- FrCl4F in #12: r2SCAN+rVV10 shifted to the HSE06 gap refractive index at 589 nm (along b) 1.49, refractive index at 589 nm (at 37° from c) 1.50, refractive index at 589 nm (at 43° from a) 2.30
- AgCrSe2 in R-3m: r2SCAN shifted to the HSE06 gap refractive index at 589 nm (across c) 3.63, refractive index at 589 nm (along c) 4.05
- Pb4CdTe5 in #139: r2SCAN+rVV10 shifted to the HSE06 gap refractive index at 589 nm (across c) 6.84, refractive index at 589 nm (along c) 6.52
- Cu2FeGeS4 in I-42m: r2SCAN shifted to the HSE06 gap refractive index at 589 nm (across c) 3.15, refractive index at 589 nm (along c) 3.25
- Ag2Cr2TiS6 in #162: r2SCAN shifted to the HSE06 gap refractive index at 589 nm (across c) 4.36, refractive index at 589 nm (along c) 3.51
- Rb5IO6 in #12: r2SCAN shifted to the HSE06 gap refractive index at 589 nm (along a) 1.71, refractive index at 589 nm (along b) 1.72, refractive index at 589 nm (perpendicular to the ab plane) 1.73
- K4BeBi2 in #166: r2SCAN+rVV10 shifted to the HSE06 gap refractive index at 589 nm (across c) 2.64, refractive index at 589 nm (along c) 3.80
- Ba4La2RuSbO12 in #12: r2SCAN shifted to the HSE06 gap refractive index at 589 nm (at 7° from c) 2.13, refractive index at 589 nm (along b) 2.13, refractive index at 589 nm (nearly perpendicular to the bc plane) 2.16
- phosphorus trioxide (P4O6) in #11: r2SCAN+rVV10 shifted to the HSE06 gap refractive index at 589 nm (at 7° from c) 1.78, refractive index at 589 nm (along b) 1.79, refractive index at 589 nm (nearly perpendicular to the bc plane) 1.93
- Ba6As2PN in P21/c: r2SCAN+rVV10 shifted to the HSE06 gap refractive index at 589 nm (at 3° from a) 3.45, refractive index at 589 nm (nearly perpendicular to the ab plane) 3.51, refractive index at 589 nm (along b) 3.69
- LiTlReBr6 in P-31c: r2SCAN+rVV10 shifted to the HSE06 gap refractive index at 589 nm (across c) 2.26, refractive index at 589 nm (along c) 2.31
- La2(CN2)NBr in #65: r2SCAN shifted to the HSE06 gap refractive index at 589 nm (along a) 2.27, refractive index at 589 nm (along b) 2.35, refractive index at 589 nm (along c) 2.22
- RbKFe2Br8 in P-1: r2SCAN+U+rVV10 shifted to the HSE06 gap refractive index at 589 nm (at 28° from b) 1.89, refractive index at 589 nm (at 48° from a) 1.92, refractive index at 589 nm (at 22° from c) 1.93
- NaTiVS4 in #8: r2SCAN shifted to the HSE06 gap refractive index at 589 nm (along b) 2.08, refractive index at 589 nm (along c) 3.32, refractive index at 589 nm (perpendicular to the bc plane) 2.65
- NaBi3O2(AsO4)2 in #1: r2SCAN shifted to the HSE06 gap refractive index at 589 nm (at 57° from b) 2.04, refractive index at 589 nm (along c) 2.08, refractive index at 589 nm (at 33° from a) 2.12
- tribarium tungstate (Ba3WO6) in #148: r2SCAN shifted to the HSE06 gap refractive index at 589 nm (across c) 2.03, refractive index at 589 nm (along c) 2.00
- CrSn2V3(PO4)6 in #1: r2SCAN+U shifted to the HSE06 gap refractive index at 589 nm (nearly perpendicular to the ab plane) 1.84, refractive index at 589 nm (at 6° from a) 1.92, refractive index at 589 nm (at 27° from b) 2.16
- Cs2Ag3Br5 in #12: r2SCAN+rVV10 shifted to the HSE06 gap refractive index at 589 nm (at 13° from c) 1.95, refractive index at 589 nm (along b) 1.96, refractive index at 589 nm (at 35° from a) 1.97
- BaTi6O12 in #12: r2SCAN+U shifted to the HSE06 gap refractive index at 589 nm (along b) 0.86, refractive index at 589 nm (at 21° from a) 2.24, refractive index at 589 nm (at 22° from c) 2.25
- Cs3AgCr2O8 in #164: r2SCAN shifted to the HSE06 gap refractive index at 589 nm (across c) 2.00, refractive index at 589 nm (along c) 1.99
- LaMg3As3 in #62: r2SCAN shifted to the HSE06 gap refractive index at 589 nm (along a) 4.17, refractive index at 589 nm (along b) 3.90, refractive index at 589 nm (along c) 3.95
- InVO2(SeO3)2 in #6: r2SCAN shifted to the HSE06 gap refractive index at 589 nm (at 26° from c) 1.96, refractive index at 589 nm (at 18° from a) 2.00, refractive index at 589 nm (along b) 2.31
- Na2PaSb2Se6 in #12: r2SCAN+rVV10 shifted to the HSE06 gap refractive index at 589 nm (perpendicular to the ab plane) 2.80, refractive index at 589 nm (along b) 3.35, refractive index at 589 nm (along a) 3.41
- FrVBr3 in #194: r2SCAN+U+rVV10 shifted to the HSE06 gap refractive index at 589 nm (across c) 1.87, refractive index at 589 nm (along c) 1.92